DFT results

r2SCAN meta-GGA run on rhombohedral barium cobalt nickel oxide BaCoNi3O8 (R-3m) finished: enthalpy of formation = -1.4 eV atom⁻¹
r2SCAN meta-GGA run on tetragonal Rh-Co-Al compound RhCo3Al4 (P4/mmm), +2.25% [001] uniaxial strain, lateral dimensions fixed (remark: doubtful) finished: energy difference ΔE with respect to the unstrained lattice = 5.927 meV atom⁻¹
r2SCAN meta-GGA run on V2IrRh (Cmmm), +1.8% shear strain between [100] and [001] finished: average nearest-neighbor distance ⟨dNN⟩ = 2.474 Å, min. Ir–1NN distance = 2.613 Å, maximum distance from Ir to its first-shell neighbors = 2.916 Å
DFT (PBEsol) run on orthorhombic lead oxide Pb3O4 (Pbam) finished: me* = 0.57 mₑ
DFT (PBEsol) run on trigonal beryllium cadmium mercury telluride BeCdHgTe3 (P3m1) finished: min. optical phonon freq. at Γ (imag. as negative) = 23.22 cm⁻¹
PET-OMAD-S (machine-learned potential) run on orthorhombic platinum silicide Pt5Si3 (Pbam) (remark: without LO-TO splitting) finished: highest Γ-point phonon frequency = 449 cm⁻¹
DFT (PBEsol) run on monoclinic Ti-Fe-Co compound Ti12FeCo3 (C2/m), -2% biaxial strain parallel to (001) finished: calculated band-gap energy = 0.0 eV
MS-B86bl run on tetragonal chromium cobalt germanide CrCo2Ge (P4/mmm) (remark: doubtful: it includes the strain energy of another functional's geometry) finished: enthalpy of formation = -0.1 eV atom⁻¹
DFT (PBEsol) run on Cr3Pd7 (C2/m), spins ferromagnetic finished: density of electronic states g(E) within roughly 0.4 eV on either side of the Fermi level = 1.146 states/eV per atom, spin polarization around the Fermi energy = 60.37 %, max. atomic spin moment ms = 2.914 μB
DFT (PBEsol) run on Rb4K8SbAsBi2 (Imm2), at 2 GPa finished: maximum distance from As to its first-shell neighbors = 3.378 Å, ΔV/V0 = -12.38 %
r2SCAN meta-GGA run on orthorhombic manganese zinc fluoride MnZnF4 (Pnc2) (remark: not the ground state) finished: D_calc = 4.505 g/cm³, average nearest-neighbor distance ⟨dNN⟩ = 2.018 Å, unit-cell parameter a = 5.252 Å, lattice constant b = 4.823 Å, length of lattice vector c = 5.715 Å, shortest Zn nearest-neighbor distance = 2.007 Å
HSE06+D3 run on monoclinic InSH (Pm), +2% [001] uniaxial strain finished: maximum distance from S to its first-shell neighbors = 2.526 Å, mean ε_trans = -0.415 %
r2SCAN meta-GGA run on MgSbTe2I (C2/m) finished: enthalpy of formation = -0.7 eV atom⁻¹
RPA@r2SCAN run on tetragonal calcium tin oxide Ca2SnO4 (I4/mmm) finished: enthalpy of formation = -2.6 eV atom⁻¹
HSE06 hybrid DFT run on orthorhombic titanium palladium gallium antimonide Ti2Pd2GaSb (Ama2), under 10 GPa finished: calculated band-gap energy = 0.9 eV
DFT (PBEsol) run on Pd2ZrPb3 (Fmm2) (remark: without LO-TO splitting) finished: highest Γ-point phonon frequency = 164 cm⁻¹
SevenNet-0 (machine-learned potential) run on orthorhombic strontium aluminum silicide Sr4Al5Si (Amm2) finished: G_Hill = 13.47 GPa, Young's modulus (Voigt–Reuss–Hill average) = 35.69 GPa, νH = 0.325, longitudinal sound velocity vl (polycrystalline) = 4.238 km s⁻¹, transverse wave speed cT in a polycrystalline solid = 2.159 km s⁻¹, θD from elastic constants = 233.1 K
DFT (PBEsol) run on SnZn5Se5Te (P3m1) finished: enthalpy of formation = -0.4 eV atom⁻¹
r2SCAN meta-GGA run on hexagonal Ta-Cu compound TaCu5 (P-62m) finished: unit-cell parameter a = 4.488 Å, length of lattice vector c = 4.346 Å, D_calc = 10.93 g/cm³, average nearest-neighbor distance ⟨dNN⟩ = 2.576 Å, min. Ta–1NN distance = 2.591 Å, maximum distance from Ta to its first-shell neighbors = 2.658 Å
optB88-vdW+SOC run on CoCu5 (P2/m), on the lattice of AlCu5 finished: magnetic moment = 0.2 μB/atom
DFT-LDA run on MnCr4Al (F-43m), on the lattice of WCr4Al finished: magnetic moment = 0.2 μB/atom
r2SCAN meta-GGA run on orthorhombic Ta-W-Mo compound Ta3W2Mo3 (Imm2), ε_biax = +1% in the (010) plane, all other strains zero finished: density of electronic states g(E) within roughly 0.2 eV on either side of the Fermi level = 0.536 states/eV per atom, energy difference ΔE with respect to the unstrained lattice = 5.656 meV atom⁻¹, mean in-plane normal stress in the tension-positive convention = 5.555 GPa
rMS-RPBEl run on monoclinic Pd-In compound Pd5In (C2/m), keeping the Pd5Ag lattice finished: density of electronic states g(E) within roughly 0.2 eV on either side of the Fermi level = 0.884 states/eV per atom
BEEF-vdW run on orthorhombic sodium cobalt selenide Na2CoSe2 (Ibam), parallel spin configuration finished: calculated band-gap energy = 0.0 eV
DFT-LDA run on orthorhombic barium copper oxide BaCu3O4 (Cmmm), +2.25% [001] uniaxial strain, lateral dimensions fixed (remark: doubtful) finished: magnetic moment = 0.0 μB/atom
EAM (force field) run on Ag7Au2 (I4/mmm) finished: min. optical phonon freq. at Γ (imag. as negative) = 30.72 cm⁻¹
WC run on tetragonal Ir-Rh-In compound IrRh6In (P4/mmm), +3% [001] uniaxial strain finished: density of electronic states g(E) within roughly 0.2 eV on either side of the Fermi level = 0.941 states/eV per atom
HSE06 hybrid DFT run on Cu2Sn3ZnO6 (P4mm) finished: calculated band-gap energy = 0.0 eV
MACE-MPA-0 (machine-learned potential) run on tetragonal Ti-Mo-Pt compound Ti2MoPt (P4/mmm) finished: min. optical phonon freq. at Γ (imag. as negative) = 112.5 cm⁻¹
HSE06 hybrid DFT run on hcp Sc (P63/mmc) finished: density of electronic states g(E) within roughly 0.4 eV on either side of the Fermi level = 1.322 states/eV per atom
HSE06 hybrid DFT run on monoclinic SrPbHgO2Cl2 (Cm) finished: calculated band-gap energy = 4.0 eV
r2SCAN-L run on orthorhombic Pt-Ni-Zn compound Pt2NiZn (Pmmm), ferromagnetic order finished: density of electronic states g(E) within roughly 0.4 eV on either side of the Fermi level = 0.819 states/eV per atom, spin polarization around the Fermi energy = -54.71 %, max. atomic spin moment ms = 0.878 μB